DFT results

Calculations on the reaction O-SiMe2(NMe2)* + O3 → O-SiMe2(NMeCH2-OOOH)* (oxidant's insertion; following O-H* + SiMe2(NMe2)2 → O-SiMe2(NMe2)* + HNMe2; the grafted Si is bonded to one O of the surface) on hydroxylated (101) surface of α-cristobalite SiO2, 4.9 OH nm⁻², all single silanols (1.63 nm² cell) with transition-state theory on r2SCAN+rVV10 (remark: not checked against measurements; a lower path may exist; one determinant describes ozone poorly) yield a log10(rate/s⁻¹) per free site from the gas at 1 Torr, 300 °C of 4.7 and a log10(rate/s⁻¹) per free site from the gas at 1 Torr, 400 °C of 4.3.